With Boltzmann equation in r²SCAN+U, we obtain for MgMo2O4 (Fd-3m, #227) (temperature: 300) (remark: without scattering by spins) a mean lattice thermal conductivity in r2SCAN+U at 300 K of 17.64 W/(m K), a lattice thermal conductivity in its worst direction at 300 K by the Boltzmann equation in r2SCAN+U of 16.95 W/(m K) and a ratio of the best direction's lattice thermal conductivity to the worst's at 300 K by the Boltzmann equation in r2SCAN+U of 1.12.